First-principles data

r2SCAN+SOC predicts that Tl3VO4 (Imm2) (+1.5% uniaxial strain along [100], other dimensions held) has a computed bandgap energy of 2.7 eV.
RS-DDH gives Na2SnCl4F2 (C2/m) a computed bandgap energy of 5.8 eV.
MN12-SX predicts that GaAl3P3Sb (Cm) (at 4 GPa) has a computed bandgap energy of 1.1 eV.
rMS-RPBEl gives Cu2Zn3 (R-3m) a computed bandgap energy of 0.0 eV.